{"formula": "orthorhombic Sc2Cu2Sn", "sg": "Cmmm, no. 65", "case": "(1 1 0) slab, film thickness 15.8 Å", "xc": "r2SCAN meta-GGA", "surface energy σ [J m⁻²]": 1.55}
{"formula": "tetragonal InBi (indium monobismuthide)", "sg": "P4/nmm, no. 129", "case": "(1 0 1) slab, film thickness 3.5 Å", "xc": "DFT (PBEsol)", "surface energy σ [J m⁻²]": 0.44}
{"formula": "MgPb3S2Se2", "sg": "R3m", "case": "(11-20) surface, 4.1 Å film", "xc": "PET-MAD-S 1.6 (machine-learned potential)", "surface energy σ [J m⁻²]": 0.21}
{"formula": "orthorhombic IrIn2BiO8", "sg": "Cmmm, no. 65", "case": "(0 1 0) slab, film thickness 3.5 Å", "xc": "optB88-vdW", "remark": "not the ground state; doubtful: it includes the strain energy of another functional's geometry", "surface energy σ [J m⁻²]": 0.79}
{"formula": "Ti4C2PSe", "sg": "P-6m2", "case": "(11-20) surface, 8.0 Å film", "xc": "PET-OMAD-S (machine-learned potential)", "surface energy σ [J m⁻²]": 2.39}
{"formula": "monoclinic Ag4CuAl3", "sg": "P2/m, no. 10", "case": "(1 1 0) slab, film thickness 12.3 Å", "xc": "r2SCAN meta-GGA", "surface energy σ [J m⁻²]": 0.87}
{"formula": "tetragonal NbPd", "sg": "P4/mmm, no. 123", "case": "(1 0 1) slab, film thickness 11.5 Å", "xc": "PET-MAD-S 1.6 (machine-learned potential)", "surface energy σ [J m⁻²]": 2.25}
{"formula": "tetragonal Sr2SnSb2", "sg": "P4/mbm, no. 127", "case": "(1 0 0) slab, film thickness 12.3 Å", "xc": "DFT-LDA", "remark": "doubtful: it includes the strain energy of another functional's geometry", "surface energy σ [J m⁻²]": 0.55}
{"formula": "trigonal MgCd3S3Se", "sg": "P3m1, no. 156", "case": "(11-20) slab, film thickness 8.3 Å", "xc": "HSE06 hybrid DFT", "surface energy σ [J m⁻²]": 0.37}
{"formula": "Sc2InS", "sg": "R3m", "case": "(11-20) surface, 7.0 Å film", "xc": "rev-vdW-DF2", "remark": "doubtful: it includes the strain energy of another functional's geometry", "surface energy σ [J m⁻²]": 1.23}
{"formula": "hexagonal MoGe2 (molybdenum digermanide)", "sg": "P6_222, no. 180", "case": "(0001) slab, film thickness 13.5 Å", "xc": "MACE-MPA-0 (machine-learned potential)", "surface energy σ [J m⁻²]": 1.10}
{"formula": "orthorhombic Zr3ZnN", "sg": "Cmcm, no. 63", "case": "(1 1 0) slab, film thickness 6.4 Å", "xc": "r2SCAN+rVV10", "surface energy σ [J m⁻²]": 2.33}
{"formula": "tetragonal Sc5Ir4Pd", "sg": "P4/mmm, no. 123", "case": "(1 1 0) slab, film thickness 6.7 Å", "xc": "r2SCAN meta-GGA", "surface energy σ [J m⁻²]": 1.90}
{"formula": "orthorhombic IrB (iridium monoboride)", "sg": "Cmcm, no. 63", "case": "(1 0 0) slab, film thickness 8.1 Å", "xc": "r2SCAN+SOC", "surface energy σ [J m⁻²]": 2.55}
{"formula": "TiNb", "sg": "P4/mmm", "case": "(110) surface, 14.5 Å film", "xc": "PET-OMAD-S (machine-learned potential)", "surface energy σ [J m⁻²]": 1.83}
{"formula": "monoclinic H2V2O5", "sg": "C2/m, no. 12", "case": "(1 0 0) slab, film thickness 11.9 Å", "xc": "GAM", "remark": "doubtful: it includes the strain energy of another functional's geometry", "surface energy σ [J m⁻²]": 0.12}
{"formula": "Pd2AuSn4", "sg": "R-3m", "case": "(10-11) surface, 11.2 Å film", "xc": "vdW-DF-cx", "remark": "doubtful: it includes the strain energy of another functional's geometry", "surface energy σ [J m⁻²]": 0.87}
{"formula": "orthorhombic MoRuAl4", "sg": "Cmmm, no. 65", "case": "(1 0 0) slab, film thickness 4.5 Å", "xc": "PET-OMat-S (machine-learned potential)", "surface energy σ [J m⁻²]": 1.61}
{"formula": "tetragonal YbAg2Si2", "sg": "I4/mmm, no. 139", "case": "(1 0 0) slab, film thickness 8.3 Å", "xc": "HSE06 hybrid DFT", "remark": "doubtful: it includes the strain energy of another functional's geometry", "surface energy σ [J m⁻²]": 1.15}
{"formula": "tetragonal MgAu2Bi", "sg": "P4/mmm, no. 123", "case": "(1 1 0) slab, film thickness 12.1 Å", "xc": "PBEsol+D3", "remark": "doubtful: it includes the strain energy of another functional's geometry", "surface energy σ [J m⁻²]": 1.26}
{"formula": "HfMn4As2", "sg": "P42/mnm", "case": "(100) surface, 10.4 Å film", "xc": "mBEEF", "remark": "doubtful: it includes the strain energy of another functional's geometry", "surface energy σ [J m⁻²]": 1.01}
{"formula": "beta-LiSn", "case": "(0 0 1) slab, film thickness 10.7 Å", "xc": "r2SCAN meta-GGA", "surface energy σ [J m⁻²]": 0.67}
{"formula": "trigonal HfZr2SiC4", "sg": "P3m1, no. 156", "case": "(11-20) slab, film thickness 8.6 Å", "xc": "LAK", "remark": "doubtful: it includes the strain energy of another functional's geometry", "surface energy σ [J m⁻²]": 1.41}
{"formula": "hexagonal PdCu3Ga3", "sg": "P6_3/m, no. 176", "case": "(0001) slab, film thickness 6.3 Å", "xc": "r2SCAN meta-GGA", "surface energy σ [J m⁻²]": 1.04}
{"formula": "tetragonal CsO4Br", "sg": "I4_1/amd, no. 141", "case": "(0 0 1) slab, film thickness 18.5 Å", "xc": "DFT (PBEsol)", "surface energy σ [J m⁻²]": 0.08}
{"formula": "Hf4VN4", "sg": "I4/m", "case": "(110) surface, 14.6 Å film", "xc": "PET-OMat-S (machine-learned potential)", "surface energy σ [J m⁻²]": 2.34}
{"formula": "FeRh5Ga4", "sg": "P4/mmm", "case": "(110) surface, 4.2 Å film", "xc": "BEEF-vdW", "remark": "doubtful: it includes the strain energy of another functional's geometry", "surface energy σ [J m⁻²]": 1.47}
{"formula": "TiTaMoAl", "sg": "P4mm", "case": "(110) surface, 11.5 Å film", "xc": "DFT (PBEsol)", "surface energy σ [J m⁻²]": 2.40}
{"formula": "CsTlF2", "sg": "C2/m", "case": "(001) surface, 10.8 Å film", "xc": "r2SCAN+D4", "remark": "doubtful: it includes the strain energy of another functional's geometry", "surface energy σ [J m⁻²]": 0.39}
{"formula": "cubic Cu3Si (tricopper silicide)", "sg": "Pm-3m, no. 221", "case": "(1 1 1) slab, film thickness 6.2 Å", "xc": "PET-MAD-S 1.6 (machine-learned potential)", "surface energy σ [J m⁻²]": 1.16}
{"formula": "monoclinic La2PtGa", "sg": "P2_1/m, no. 11", "case": "(0 1 0) slab, film thickness 6.5 Å", "xc": "r2SCAN+SOC", "remark": "doubtful: it includes the strain energy of another functional's geometry", "surface energy σ [J m⁻²]": 0.99}
{"formula": "tetragonal Ba4PBiO", "sg": "I4mm, no. 107", "case": "(1 0 0) slab, film thickness 5.1 Å", "xc": "DFT-LDA", "remark": "doubtful: it includes the strain energy of another functional's geometry", "surface energy σ [J m⁻²]": 0.56}